- body-centered cubic potassium metal, (001) slab, 13.0-Å-thick slab: DFT (LDA) (remark: doubtful: the k-mesh, or the interpolation on it, may be too coarse) electronic DOS in a window of about ±0.2 eV centered on the Fermi energy 0.800 states/eV per atom
- AlCu (P4/mmm, No. 123), (110) slab, 18.0-Å-thick slab: DFT (PBEsol) electronic DOS in a window of about ±0.2 eV centered on the Fermi energy 0.338 states/eV per atom
- fluorite-type cobalt disilicide: DFT (PBEsol) electronic DOS in a window of about ±0.2 eV centered on the Fermi energy 0.339 states/eV per atom, average vF 7.560 10⁵ m/s
- C₂MgY₂ (P6̄m2, No. 187), (112̄0) slab, 5.6-Å-thick slab: DFT (PBEsol) electronic DOS in a window of about ±0.2 eV centered on the Fermi energy 0.548 states/eV per atom
- CHfNTi (P4/mmm, No. 123), (110) slab, 9.0-Å-thick slab: DFT (PBE) electronic DOS in a window of about ±0.2 eV centered on the Fermi energy 0.257 states/eV per atom
- PtSn₄ (Ccce, No. 68), (001) slab, 6.4-Å-thick slab: DFT (PBE) electronic DOS in a window of about ±0.2 eV centered on the Fermi energy 0.492 states/eV per atom
- MoNb₂W (Cmm2, No. 35), (010) slab, 9.2-Å-thick slab: DFT (PBE) electronic DOS in a window of about ±0.2 eV centered on the Fermi energy 0.914 states/eV per atom
- FeMoSi2 (P21), (001) surface, 14.0 Å film: DFT (PBEsol) electronic DOS in a window of about ±0.2 eV centered on the Fermi energy 0.871 states/eV per atom, spin polarisation in the vicinity of the Fermi level -8.36 %, highest spin moment of any atom 1.369 μ_B
- CoFe₃NiPd (Cm, No. 8), (010) slab, 5.4-Å-thick slab: DFT (PBEsol) electronic DOS in a window of about ±0.2 eV centered on the Fermi energy 1.058 states/eV per atom, spin polarisation in the vicinity of the Fermi level -67.18 %, highest spin moment of any atom 2.957 μ_B
- alpha-zirconium, (112̄0) slab, 6.5-Å-thick slab: DFT (PBEsol) (remark: doubtful) electronic DOS in a window of about ±0.2 eV centered on the Fermi energy 1.256 states/eV per atom
- Mo₂Ta₂W (Fmmm, No. 69): DFT (PBE) electronic DOS in a window of about ±0.2 eV centered on the Fermi energy 0.538 states/eV per atom
- ZrN (zirconium mononitride) (P6₃/mmc, No. 194): WC electronic DOS in a window of about ±0.2 eV centered on the Fermi energy 0.264 states/eV per atom
- NiPdSi₂ (Pmn2₁, No. 31), (010) slab, 5.4-Å-thick slab: DFT (r2SCAN) electronic DOS in a window of about ±0.2 eV centered on the Fermi energy 0.645 states/eV per atom
- AsIn₃Sb₂ (P3̄m1, No. 164), (101̄0) slab, 14.2-Å-thick slab: DFT (r2SCAN) (remark: doubtful) electronic DOS in a window of about ±0.2 eV centered on the Fermi energy 0.454 states/eV per atom
- PdSi (palladium monosilicide) (Pmmn, No. 59): LDA+SOC electronic DOS in a window of about ±0.2 eV centered on the Fermi energy 0.246 states/eV per atom, average vF 7.188 10⁵ m/s
- epsilon-Cu₃Sn (Pmmn, No. 59), (100) slab, 6.4-Å-thick slab: PBEsol+D3(BJ) electronic DOS in a window of about ±0.2 eV centered on the Fermi energy 0.363 states/eV per atom
- AlFe₂Si (Fm3̄m, No. 225), (110) slab, 3.9-Å-thick slab: DFT (PBEsol) (remark: doubtful) electronic DOS in a window of about ±0.2 eV centered on the Fermi energy 2.158 states/eV per atom
- Cl₆Tl₂W (Fm3̄m, No. 225), (110) slab, 7.1-Å-thick slab: DFT (PBEsol) electronic DOS in a window of about ±0.2 eV centered on the Fermi energy 1.253 states/eV per atom
- FeB-type hafnium monosilicide, (100) slab, 10.3-Å-thick slab: LDA (VWN) electronic DOS in a window of about ±0.2 eV centered on the Fermi energy 0.551 states/eV per atom
- 6R-CaSi2 (R-3m): DFT (PBE) electronic DOS in a window of about ±0.2 eV centered on the Fermi energy 0.169 states/eV per atom
- CoNiPt₂ (Pmmm, No. 47), (110) slab, 6.4-Å-thick slab: DFT (PBEsol) electronic DOS in a window of about ±0.2 eV centered on the Fermi energy 1.314 states/eV per atom, spin polarisation in the vicinity of the Fermi level -63.60 %, highest spin moment of any atom 2.003 μ_B
- CNTi₄ (I4̄m2, No. 119): vdW-DF-cx electronic DOS in a window of about ±0.2 eV centered on the Fermi energy 0.513 states/eV per atom
- NaFeAs (sodium iron arsenide), (100) film, around 8 Å in thickness, indices relative to the ordered structure's axes, outermost As exchanged for Ga: revPBE electronic DOS in a window of about ±0.2 eV centered on the Fermi energy 0.692 states/eV per atom, spin polarisation in the vicinity of the Fermi level -30.64 %, highest spin moment of any atom 2.357 μ_B
- Ti2NbN3 (I4/mmm), (001) surface, 12.8 Å film: DFT (PBEsol) electronic DOS in a window of about ±0.2 eV centered on the Fermi energy 0.505 states/eV per atom
- Ni₃Sn (P6₃/mmc, No. 194), (0001) slab, 8.4-Å-thick slab: DFT (LDA) (remark: doubtful) electronic DOS in a window of about ±0.2 eV centered on the Fermi energy 0.896 states/eV per atom
- MoReSe₄ (Cm, No. 8): rev-vdW-DF2 electronic DOS in a window of about ±0.2 eV centered on the Fermi energy 0.409 states/eV per atom
- MoP (P63/mmc): DFT (LDA) electronic DOS in a window of about ±0.2 eV centered on the Fermi energy 0.421 states/eV per atom, average vF 6.083 10⁵ m/s
- GeNi₂Si (P2₁/m, No. 11): DFT (PBEsol) electronic DOS in a window of about ±0.2 eV centered on the Fermi energy 0.267 states/eV per atom
- CoNiSi₂ (P4/mmm, No. 123): r²SCAN+rVV10 electronic DOS in a window of about ±0.2 eV centered on the Fermi energy 0.482 states/eV per atom, average vF 4.298 10⁵ m/s
- CuScSi, (10-10) film, around 11 Å in thickness, indices relative to the ordered structure's axes, outermost Sc exchanged for Li: DFT (PBE) electronic DOS in a window of about ±0.2 eV centered on the Fermi energy 0.475 states/eV per atom
- tetragonal NiZn, (110) slab, 7.5-Å-thick slab: DFT (r2SCAN) electronic DOS in a window of about ±0.2 eV centered on the Fermi energy 0.484 states/eV per atom
- Hf (hafnium metal), (10-10) film, approximately 11 Å thick: DFT (r2SCAN) electronic DOS in a window of about ±0.2 eV centered on the Fermi energy 1.231 states/eV per atom